Simulation summary

formula & theory & remark & result \\
\hline
In on diamond(001) & DFT (r2SCAN) & - & interfacial energy σ 4.13 J m⁻² \\
Fm-3m SrS(100) on F-43m InP(100) & r2SCAN+rVV10 & - & W$_{sep}$ 0.77 J m⁻²; shortest distance across the interface 2.69 Å; interface dipole -1.38 eV \\
PbZrO3–BaGe0.5Zr0.5O3 heterointerface on a (001) BaGe0.5Zr0.5O3 substrate & a dielectric-dependent hybrid + SOC & - & VBO (first layer − the second layer) 1.066 eV; calculated band gap of the first layer 3.438 eV; calculated band gap of the second layer 5.997 eV \\
PbZrO3/SrZr0.5Sn0.5O3 on BaSnO3(001) & a dielectric-dependent hybrid + SOC & - & VBO (first layer − the second layer) 1.398 eV; calculated band gap of the first layer 3.521 eV; calculated band gap of the second layer 6.462 eV \\
ZnAl$_{2}$O$_{4}$(001) covered by Rh(001) & r2SCAN+rVV10 with HSE06 band edges & - & barrier height Φ$_{Bn}$ 3.02 eV \\
c-BN(110)/NbIr interface & DFT (r2SCAN) & - & interfacial energy σ 3.74 J m⁻² \\
CaCO$_{3}$(10$\bar{1}$4) covered by Ru(0001) & r2SCAN+rVV10 & this method failed a lab check: a work of adhesion's change between two substrates & W$_{sep}$ 0.81 J m⁻²; min(W$_{sep}$, 2γ_metal) 0.81 J m⁻²; contact angle θ 138 degrees \\
ZrNi$_{3}$(10$\bar{1}$0) on AgInS$_{2}$(110) & r2SCAN+rVV10 & this method failed a lab check: work of separation & W$_{sep}$ 2.34 J m⁻² \\